Crystal, Case, Method, Remark, Result
bond-breaking step H2O* → OH* + hydrogen adatom on rhodium (111) with a preadsorbed PF3 density of 3.0 nm⁻², 1.01 nm² cell, harmonic transition-state theory on r2SCAN+rVV10//rev-vdW-DF2, the same calculation in rev-vdW-DF2 missed its lab check on clean surfaces' barriers; the slab's lower magnetic state isn't used, "log10 of the rate constant of the forward reaction in s⁻¹ at 200 °C 3.4; log10 of the rate constant of the forward reaction in s⁻¹ at 300 °C 5.0; log10 of the rate constant of the forward reaction in s⁻¹ at 400 °C 6.1; log10 of the reverse rate constant in s⁻¹ at 300 °C, per site at unit coverages 3.9; log10 of the unblocked reaction probability per gas-surface encounter at 300 °C (no blocking by the layer) -4.4"
elementary step CH3OH* → CH3* + OH* on Ru(0001) at an O precoverage of 5.9 nm⁻², 1.02 nm² cell, harmonic transition-state theory on r2SCAN+rVV10//rev-vdW-DF2, the same calculation in rev-vdW-DF2 missed its lab check on clean surfaces' barriers, "log10 of the rate constant of the forward reaction in s⁻¹ at 200 °C -8.0; log10 of the rate constant of the forward reaction in s⁻¹ at 300 °C -4.3; log10 of the rate constant of the forward reaction in s⁻¹ at 400 °C -1.7; log10 of the reverse rate constant in s⁻¹ at 300 °C, per site at unit coverages -5.0; log10 of the unblocked reaction probability per gas-surface encounter at 300 °C (no blocking by the layer) -10.9"
Ir(100): cyclo[CCCH2CH2CCCH2CH2]* → cyclo[CCCH2CH2CCCH2CH]* + H*, -, harmonic transition-state theory on optB88-vdW//rev-vdW-DF2, the same calculation in rev-vdW-DF2 missed its lab check on barriers, "log10 of the rate constant of the forward reaction in s⁻¹ at 200 °C 5.1; log10 of the rate constant of the forward reaction in s⁻¹ at 300 °C 6.6; log10 of the rate constant of the forward reaction in s⁻¹ at 400 °C 7.6; log10 of the reverse rate constant in s⁻¹ at 300 °C, per site at unit coverages 4.5"
surface reaction SiH(CH3)3_ads → Si(CH3)3_ads + H_ads on Mo(110) with 10.7 × 10¹⁴ cm⁻² of preadsorbed O, 1.12 nm² cell, harmonic transition-state theory on rev-vdW-DF2, "this method missed its lab check on clean surfaces' barriers; the layer has a lower arrangement that the search missed; the barrier may be too high, as the path starts above the reactants' lowest state; the saddle has no imaginary mode on a rigid slab; may be too fast, as any rise to the separated fragments isn't counted", log10 of the rate constant of the forward reaction in s⁻¹ at 200 °C 2.5; log10 of the rate constant of the forward reaction in s⁻¹ at 300 °C 4.1; log10 of the rate constant of the forward reaction in s⁻¹ at 400 °C 5.3